Computed values

Task: estimate the r2SCAN-D4//ωB97X-D3(BJ) result for gaseous Sb(SH) (name: (sulfanyl)antimony) (remark: the singlet is spin-contaminated, so the true gap is probably about twice this).
Answer: electronic energy of the singlet state with respect to the triplet state 0.21 eV

Q: What does DD-PBE0 give for interstitial H in amorphous In-Ga-Zn-O with an In:Ga:Zn atomic ratio of 4:2:3 (168-atom model no. 6) (remark: a learned potential made the glass; not checked against measurements)?
A: The E$_c$ − E(+1/-1) between the ground-state sites of the two charge states (q = -1: hydride only) is -0.54 eV and the E$_C$ − ε(+1/-1) with each charge state at its lowest-energy site is -0.33 eV.

Task: estimate the ωB97X-D3(BJ) result for gaseous Al(tBu)3⁻ (doublet, anion of: tris(tert-butyl)aluminium).
Answer: distance from central Al to ligand C 2.066 Å and C–Al–C angle 112 deg

Task: estimate the r2SCAN on HSE06 geometries result for a zirconium–oxygen divacancy in monoclinic ZrO$_2$ (charge -1, spin 1/2, on the O site with 3 Zr at a mean 2.09 Å, about C1 symmetry, nucleus: Zr with 7 O at 2.04 to 2.28 Å, 4.55 Å from the atom with the most spin) (remark: this charge is never the stable one).
Answer: ⁹¹Zr quadrupole coupling constant C$_Q$ -23.6 MHz and spin density integrated over the atom's Voronoi cell 0.000 electrons

Task: estimate the optB88-vdW//rev-vdW-DF2 result for the reaction (CH$_3$)$_3$CNH* + O* → (CH$_3$)$_3$CN* + OH* on the Mo(110) surface (remark: not checked against measurements).
Answer: Δ$_r$E for separately adsorbed species -0.01 eV

Q: What does ωB97M-V//ωB97X-D3(BJ) give for the gas-phase dissociative electron attachment e⁻ + HfCp(OH)3 → HfCp(OH)2 + OH⁻ (remark: not checked against measurements)?
A: The thermochemical threshold E$_{th}$(0 K) is 3.67 eV.

Q: What does hybrid DFT (HSE06) give for migration of the Zn interstitial in 4H-SiC (path: the lowest for long-range travel within one plane, charge +2) (remark: not checked against measurements)?
A: The activation barrier for hopping is 1.38 eV, the activation volume for migration (positive when the barrier increases with pressure) is 1.1 Å^3, the biaxial strain sensitivity of the activation energy for migration, (001) plane, tension positive is 102 meV/%, the lowest (signed) strain coefficient of the migration energy among orientations, under uniaxial tension along [100] is 24 meV/% and the (∂E$_m$/∂ε)_max over orientations, uniaxial stress along [100], tension positive is 68 meV/%.

Task: estimate the optB88-vdW//rev-vdW-DF2 result for the reaction SiBrI2* → SiI2* + Br* on Si-terminated C49-TiSi2(021) (axes a < c < b) (remark: the same calculation in rev-vdW-DF2 missed its lab check; the surface itself rearranges; an adsorbate has partly split; the barrier may be far too high, as the path may not begin at the reactant's lowest pose; an earlier saddle may be higher).
Answer: transition-state energy relative to the adsorbed reactant 0.49 eV

Q: What does rev-vdW-DF2//r2SCAN+rVV10 give for the reaction O-H* + AlMe3 → O-AlMe2* + CH4 (first ligand exchange) on hydroxylated (001) surface of anatase TiO$_2$, bearing 4.7 terminal OH groups per square nanometre (1.28 nm² supercell) (remark: not checked against measurements)?
A: The reactant adsorption energy (negative if bound) is -1.18 eV and the energy change from the separated reactants to the separated products, at the energetically preferred site found is -2.76 eV.

Q: What does scalar-relativistic r2SCAN give for a single gas-phase pair of neutral Mg and La atoms (lowest electronic state found, interaction energy divided by the bare nuclear Coulomb repulsion) (remark: not checked against measurements; r2SCAN's free La atom has a configuration that isn't the lowest in CCSD(T))?
A: The Coulomb screening factor for atoms 2.6 Å apart is 1.44e-05 and the Coulomb screening factor for atoms 2.8 Å apart is -9.79e-05.

Q: What does r2SCAN-D4//ωB97X-D3(BJ) give for the gas-phase dissociative electron attachment e⁻ + Si(vinyl)4 → Si(vinyl)3 + C2H3⁻ (remark: not checked against measurements)?
A: The thermochemical threshold E$_{th}$(0 K) is 3.16 eV.

Task: estimate the rev-vdW-DF2//r2SCAN+rVV10 result for the reaction AsH2* + H* → AsH* + H2(g) (elimination from an adsorbed fragment; the group's H leaves with the other site's H) at the two atoms of one dimer (Ge-AsH2 and Ge-H) on otherwise H-passivated Si(001)-2×1 surface (2.36 nm² supercell) (remark: not checked against measurements; the path's product lies well above the lowest).
Answer: ΔE$_r$ to the adsorbed product state, prior to desorption 1.61 eV

Task: estimate the DFT-PBEsol result for Gd-doped rutile TiO$_2$ with 2 Gd replacing Ti and 1 O vacancy per 8 formula units (zero-stress geometry, most favorable configuration found, SG Imm2, directions from the ideal rutile cell, a ≤ b) (remark: not checked against measurements; its symmetry isn't settled; undoped rutile TiO2 comes out much too soft; includes local shifts around the defects).
Answer: average Ti polar off-centering along a 0.086 Å, b component of the average Ti polar displacement 0.086 Å, mean Ti polar displacement ⟨u$_c$⟩ 0.000 Å and ionic polarisation using formal charges 9.7 μC cm⁻²

Task: estimate the DFT (r2SCAN) result for an isolated Ru atom dissolved interstitially in a-C:H (H atomic fraction 36%) (charge state q = -1, electron chemical potential at midgap, average over the cells' most stable sites) (remark: not checked against measurements; the glass is a bond-switching model; the glass settled further in some cells).
Answer: E$_{sol}$ (ref. bulk Ru) 3.41 eV and incorporation energy relative to an isolated Ru atom -2.87 eV

Q: What does DFT (r2SCAN) give for the 10 non-hydroxyl O atoms (those within 4 Å of the defect) at interstitial H (charge +1; as a hydroxyl; nearest metals Ga at 2.6 Å, Zn at 2.7 Å, In at 2.7 Å, In at 3.0 Å and In at 3.0 Å) in amorphous InGaZnO$_4$ generated with a cooling rate of 270 K/ps (remark: not checked against measurements; a learned potential made the glass; includes a lasting rearrangement of the glass; without the cell's charged background, about 0.2 eV higher per unit of positive charge)?
A: The mean O 1s binding energy shift in the initial-state approximation, relative to the same atoms without the defect is -0.10 eV.

Task: estimate the r2SCAN ΔSCF result for a Hf atom (bonded to 5 O at 2.05 to 2.15 Å; 2.2 Å from the defect's centre; 2.8 Å into the amorphous HfO2 from the electrode's outer plane) at an O vacancy (1.8 Å into the amorphous HfO2 from the electrode's outer plane) in a stack of amorphous HfO2 between Ti3AlC(001) electrodes (remark: atoms' shifts narrowly missed their lab check; one small model of the interface; the stack's own moments are left out; without the defect, a final state screened by an electron from the metal, up to 1 eV under the poorly screened one; a final state screened by an electron from the metal, up to 1 eV under the poorly screened one; the frozen core made Hf's shifts 21% too large in test molecules).
Answer: change in the same atom's Hf 4f binding energy on introducing the defect -0.33 eV

Task: estimate the r2SCAN+rVV10 result for the etch step (*Si)GeHCl2 → *SiH + GeCl2(g) (GeCl2 leaving) on Si(111), with one H on each top Si atom (1.15 nm² cell).
Answer: Si-H distance at the transition state (a bond that the reaction forms) 1.92 Å, germanium–hydrogen separation in the transition state for the bond that breaks 1.72 Å, germanium–silicon separation in the transition state for the bond that breaks 2.44 Å and TS imag. freq. (lower limit) 270 cm^-1

Q: What does PBE0-D3(BJ) give for the gas-phase reaction ZrCl(OH)3 → Zr(OH)3 + Cl (remark: not checked against measurements)?
A: The enthalpy of bond dissociation at 298 K is 493.1 kJ/mol and the entropy change of the reaction at 298 K and 1 bar is 125 J/(mol K).

Q: What does DFT (r2SCAN) give for Cu impurity in trigonal Ta$_2$C (tantalum carbide) (P$\bar{3}$m1) (chemical potentials bounded by the elemental phases or spontaneous vacancy formation, competing compounds not considered) (remark: this method missed its lab check)?
A: The equilibrium E$_a$ for Ta-vacancy-assisted diffusion from the ground-state site, Ta-rich is 7.97 eV and the activation energy for Ta-vacancy-mediated diffusion at equilibrium under C-rich conditions, referenced to the most stable site is 6.87 eV.

Q: What does hybrid DFT (HSE06) give for a vacancy of N next to a vacancy of Si in β-Si3N4 (P63/m) (on the N site with 3 Si neighbours at a mean 1.74 Å, net spin 1 μB at charge 0 and 0 μB at charge -1, in a metastable form at charge 0) (remark: such barriers missed their lab check, and real ones can be far lower)?
A: The hole capture barrier from Marcus theory (initial charge state -1) is 0.04 eV.

Q: What does scalar-relativistic CCSD(T) give for an isolated pair of neutral Li and Al atoms (lowest electronic state found, head-on collision, by centre-of-mass energy) (remark: not checked against measurements)?
A: The internuclear separation at closest approach for E = 1000 eV is 0.1969 Å and the internuclear separation at closest approach for E = 3000 eV is 0.1028 Å.

Task: estimate the r2SCAN+rVV10 result for a free-standing (010) film of 6 cation layers cut from monoclinic (P21/c) Hf0.5Zr0.5O2 (Hf and Zr in alternate planes, at -3% biaxial strain, bare) (remark: the same calculation in HSE06 missed its lab check; the k-mesh can miss a band edge).
Answer: bulk-referenced ionization potential on the side with the higher vacuum level 8.37 eV and ionisation energy I from bulk E$_v$ at the face with lower E$_{vac}$ 8.33 eV

Q: What does rev-vdW-DF2//r2SCAN+rVV10 give for the reaction [C6H5N]H* + MoCl5 → [C6H5N]MoCl4* + HCl at a full inhibitor layer of aniline (bound by aniline + OH* → C6H6N* + H2O; 3.6 per nm²) on native cobalt oxide, modelled as wurtzite CoO(0001) with 5.7 bridging OH/nm² (surface cell area 1.40 nm²) (remark: not checked against measurements; from a constrained structure, not a true saddle; its electronic state is in doubt; the adsorbed precursor is ionized, so this holds only at about one per cell; this method nearly closes the oxide's gap)?
A: The activation energy E$_a$ referenced to the adsorbed state is 0.69 eV.

Q: What does ωB97X-D3(BJ) give for the transition state of the gas-phase reaction HfI4 + Si(OH)3(Si(OH)3) → Hf(Si(OH)3)I3 + SiI(OH)3 (singlet path; second reactant: a molecular model of an oxygen vacancy, which is an Si-Si bond; surface modeled: silica) (remark: another of the model's groups binds in the highest saddle, which may lie too low)?
A: The absolute value of the imaginary frequency is 123 cm^-1, the r(Hf-O) for the shorter additional inter-reactant bond is 2.22 Å, the Mayer bond order of the shorter additional Hf-O bond between the two reactants is 0.45, the length of the longer additional bond between the reactants (Hf-O) is 2.36 Å, the Hf–O Mayer bond order (longer extra bond linking the reactants) is 0.31 and the sum of Hirshfeld charges on the atoms of the first reactant is -0.19 e.

Task: estimate the r2SCAN+rVV10 result for HCl adsorbed on bare α-Al2O3(1-102) (coverage 0.82 per nm², intact) (remark: at best metastable, as a reacted form is lower in r2SCAN+rVV10).
Answer: shortest adsorbate–surface Cl–Al distance 2.55 Å and maximum change in Cl–H bond length upon adsorption 0.010 Å

Task: estimate the LAK on r2SCAN geometries result for an O atom (bonded to 2 Ga and 1 Zn; 3.46 Å from the defect) at interstitial H (charge -1; as a hydroxyl; nearest metals Ga at 2.3 Å, Zn at 2.5 Å, Zn at 2.8 Å, Zn at 2.9 Å and Zn at 3.0 Å) in a-GaZnO (Ga:Zn = 1:1) (remark: such values missed their lab check; a learned potential made the glass; metals trap two of the electrons, and in HSE06 such forms are almost never as stable as charge +1; includes a lasting rearrangement of the glass; the sign means little, as η is near 1).
Answer: NQCC C_Q for ¹⁷O 4.13 MHz

Q: What does transition-state theory on r2SCAN-D4//PBE0-D3(BJ) give for the gas-phase reaction Ti(NEt2)4 → TiH(NEt2)3 + EtN=CHMe (remark: not checked against measurements)?
A: The log10(k∞/s⁻¹) at 200 °C is -8.3, the log10(k∞/s⁻¹) at 300 °C is -4.6 and the log10(k∞/s⁻¹) at 400 °C is -2.0.

Task: estimate the r2SCAN+rVV10 result for wurtzite-structure AlN containing 33.3 at.% calcium and 16.7 at.% tantalum relative to total cations (zero pressure, one Al$_{24}$Ca$_{16}$Ta$_8$N$_{48}$ SQS).
Answer: effective CN of Al 3.7, average bond length of Al 1.907 Å, effective CN of Ta 4.0, average bond length of Ta 1.967 Å, effective CN of Ca 4.1 and average bond length of Ca 2.313 Å

Q: What does HSE06 on r2SCAN geometries give for rhombohedral LiNbO$_3$ (lithium niobium oxide) (R3c) (LiNbO$_3$-type, uniaxial compression along [10$\bar{1}$0], other stress components relaxed) (remark: not checked against measurements; in r2SCAN an instability sets in before the peak)?
A: The ideal compressive strength (estimated at the r2SCAN peak strain) is 54.0 GPa.

Task: estimate the DFT (r2SCAN) result for interstitial O at the asymmetric 53° (12 -10 -2 3)/(-4 -6 10 13) grain boundary in hcp Ru (site ranked 100 of 161 by stability with a machine-learned interatomic potential (1 = most stable), 0.77 solute atoms/nm²).
Answer: minimum O-Ru distance 1.91 Å, Bader partial charge on the O solute -0.99 e and volume of the O solute's Voronoi cell 10.5 Å^3

Q: What does hybrid DFT (HSE06) give for a N interstitial defect in monoclinic Ga$_2$O$_3$ (ground-state structure at each charge state q) (remark: the supercell may bias an open shell's anisotropy; not checked against measurements)?
A: The (0/-1) charge transition level above the VBM at -1.5% hydrostatic volume change is 2.709 eV, the (0/-1) charge transition level above the VBM at +1.5% hydrostatic volume change is 2.767 eV, the thermodynamic transition level ε(0/-1) relative to the valence band maximum under -2% biaxial strain in the (001) plane is 2.574 eV, the thermodynamic transition level ε(0/-1) relative to the valence band maximum under +2% biaxial strain in the (001) plane is 2.829 eV, the (0/-1) charge transition level above the VBM at -1% strain under uniaxial stress along [100] is 2.717 eV and the (0/-1) charge transition level above the VBM at +1% strain under uniaxial stress along [100] is 2.761 eV.

Task: estimate the rev-vdW-DF2 result for CoH on Si-terminated CoSi$_2$(111).
Answer: q$_{Bader}$(ads) -0.45 e, adsorbate-induced work function change, one adsorbate per 1.12 nm² -0.14 eV and ω$_{max}$ of the adsorbate (harmonic) 1350 cm^-1